Simulation summary

L12 Ni3Pd / EAM (force field) / aggregate compressional wave velocity VP 4.965 km s⁻¹ / transverse sound velocity vt of the polycrystalline aggregate 2.533 km s⁻¹ / ΘD (elastic) 368.9 K
MgSnTa2O8 (No. 38), at the lattice parameters of MgSnV2O8 / GGA-PBE / mean NN distance 1.921 Å / mean distance between the tantalum site and the 6 closest atoms 1.988 Å
Pb3ZrSn2O9 (No. 99) / DFT-LDA / calculated bandgap 1.65 eV
lanthanum pyrosilicate (La2Si2O7) (No. 11), +1.5% (001) biaxial strain, out-of-plane dimension fixed / r2SCAN meta-GGA / hole effective mass (harmonic mean over directions) 2.086 mₑ
T1-phase sodium metaniobate (No. 63) / GGA-PBEsol (remark: doubtful) / hole effective mass (harmonic mean over directions) 1.757 mₑ
Sc2AlGa2N5 (No. 160) / GGA-PBEsol / calculated bandgap 1.29 eV
Co4GeSi3 (P21) / GGA-PBEsol / near-Fermi-level density of states (DOS, window half-width ≈ 0.4 eV) 0.642 states/eV per atom
beta-trigermanium tetranitride (No. 176), +1.5% (0001) biaxial strain / PET-OMAD-S (machine-learned potential) / cell volume per atom 12.7 Å³ per atom